## MgCd2Se3 in P-3m1, (10-10) surface, 6.8 Å film
DFT (LDA) results
remark: doubtful: it includes the strain energy of another functional's geometry
surface formation energy: 0.71 J/m2

## Cd3SnAt8 in Pm
r²SCAN+rVV10 results
average distance d_avg from Cd to the 6 nearest atoms: 3.098 angstrom
average distance d_avg from Sn to the 6 nearest atoms: 3.227 angstrom

## Sc3InAl4N8 in Pm, O substituting for N (site 3 of 8), 6.25% O
DFT-HSE06 results
calculated widest gap in the density of states around EF: 2.043 eV
calculated highest occupied to lowest unoccupied eigenvalue gap: 0.442 eV
net spin magnetization integrated over the cell: 1 μB
maximum site-projected spin moment: 0.111 μB

## trigonal Al5InP3Sb3 in No. 156, neutral P_Al (site 4 of 5), relative to the pure elements, supercell of 48 atoms
DFT-r2SCAN results
remark: doubtful
energy of formation: 2.24 eV

## triclinic Hg2TeS in No. 1
DFT-HSE06 results
remark: doubtful: it includes the strain energy of another functional's geometry
mixing enthalpy with respect to P3221 HgTe and P3221 HgS: 31.73 meV per atom

## rhombohedral Cd5MgS6 in No. 146, neutral F_i, relative to the pure elements, supercell of 24 atoms
TM results
remark: doubtful: it includes the strain energy of another functional's geometry
energy of formation: -1.86 eV

## Ca6FeN5 in P63/mcm, neutral N interstitial, 24-atom cell
DFT-r2SCAN results
average DOS within approximately ±0.4 eV of the Fermi level: 0.188 states/eV per atom
electron spin polarization in an energy window around EF: 82.76 %
net spin magnetization integrated over the cell: 5 μB
maximum site-projected spin moment: 1.971 μB

## Zr4SiGe7 in Cm
DFT-PBEsol results
enthalpy of formation: -0.70 eV/atom

## D019 GaFe3 in No. 194, Ag_Fe, 5.56% Ag doping
DFT-PBEsol results
a: 5.129 angstrom
lattice parameter c: 4.156 angstrom
average of the 12 shortest interatomic distances from the doping site: 2.614 angstrom
lattice volume change on a per-atom basis: 2.588 %

## Sc3RhCu2 in P-3m1, (10-10) surface, 3.9 Å film
DFT-r2SCAN results
average distance from each atom to its closest neighbor: 2.556 angstrom
slab thickness d between the centres of the outermost atoms: 2.962 angstrom
shortest interatomic distance d_min: 2.418 angstrom

## BaSrMg4Ti4O14 in Cm
SevenNet-l3i5 (machine-learned potential) results
transverse sound velocity vt of the polycrystalline aggregate: 3.708 km/s
θD from the mean sound velocity: 539.2 K

## orthorhombic ZnCdO2 in No. 33, (1 0 0) slab, film thickness 14.7 Å
vdW-DF-cx results
CBM depth below vacuum: 5.02 eV

## Ag3BiSe4 in I-42m, Na substituting for Ag (site 1 of 2), 1 in 12
r²SCAN+SOC results
average DOS within approximately ±0.4 eV of the Fermi level: 0.510 states/eV per atom

## 9R-BaGeO3 in R-3m
DFT-PBEsol results
bulk elastic modulus: 124 GPa

## tetragonal V2MgO4 in No. 141, Na_Mg, 1 in every 4 substituted
DFT-HSE06 results
remark: not the ground state
average DOS within approximately ±0.4 eV of the Fermi level: 0.144 states/eV per atom
electron spin polarization in an energy window around EF: 100 %
net spin magnetization integrated over the cell: 15 μB
maximum site-projected spin moment: 1.636 μB

## MgNiO3 in R-3, (0001) surface, 13.5 Å film
HISS results
valence band maximum below the vacuum level: 8.85 eV

## tetragonal Cr2W3MoNb2N4 in No. 107
DFT-PBEsol results
enthalpy of formation: -0.58 eV/atom

## cubic WTa in No. 227
DFT-HSE06 results
remark: doubtful: it includes the strain energy of another functional's geometry
enthalpy of formation: -0.06 eV/atom

## hexagonal SnGaZr4C2 in No. 187, (11-20) slab, film thickness 8.3 Å
HSE12s results
average DOS within approximately ±0.2 eV of the Fermi level: 0.489 states/eV per atom

## tetragonal La2AsSe in No. 123
DFT-PBEsol results
remark: without LO-TO splitting
ω_max(Γ): 180 cm-1

## trigonal TlScGeBr6 in No. 149, (11-20) slab, film thickness 14.0 Å
DFT-HSE06 results
average distance from each atom to its closest neighbor: 2.658 angstrom
slab thickness d between the centres of the outermost atoms: 13.52 angstrom
shortest interatomic distance d_min: 2.477 angstrom

## RbTl2F7 in Cmmm, (100) surface, 13.8 Å film
N12 results
calculated lowest direct band-gap energy E_dir: 2.534 eV

## tetragonal PdRb2H2 in No. 139, (1 1 0) slab, film thickness 9.0 Å
rSCAN results
remark: doubtful: it includes the strain energy of another functional's geometry
surface formation energy: 0.20 J/m2

## rhombohedral TiZrHf2N4 in No. 166, (11-20) slab, film thickness 4.7 Å
PBEsol+DMFT results
max. long-lived d moment (PM state): 0.147 μB
instantaneous d-shell moment (maximum over sites): 1.447 μB
m*/m_band: 1.048

## Mg2CoWO6 in R3, neutral W vacancy, 40-atom cell, from the pure elements
DFT-HSE06 results
energy of formation: 12.32 eV

## cubic AlCo2Ta in No. 225, La_Ta, 1 in every 8 substituted
DFT-PBEsol results
ΔE_sub: 2.11 eV

## trigonal BiSn8Ba3 in No. 156
r²SCAN+SOC results
average DOS within approximately ±0.4 eV of the Fermi level: 0.405 states/eV per atom

## cubic Ti4C3O in No. 221
DFT-r2SCAN results
volume per atom: 10.0 Å^3/atom

## tetragonal Ir2BaBAs in No. 107, P_As, 1 in every 5 substituted
DFT-HSE06 results
average DOS within approximately ±0.4 eV of the Fermi level: 0.224 states/eV per atom

## CaSn2Te3 in P-3m1, (11-20) surface, 6.7 Å film
DFT-PBEsol results
surface formation energy: 0.55 J/m2

## hexagonal ZnV2N in No. 194, neutral Vac_V, relative to the pure elements, supercell of 32 atoms
DFT-r2SCAN results
energy of formation: 2.07 eV

## orthorhombic SnGeSi10 in No. 25, As_Si (site 7 of 10), 1 in every 20 substituted
MACE-MPA-0 (machine-learned potential) results
ΔE_sub: 0.16 eV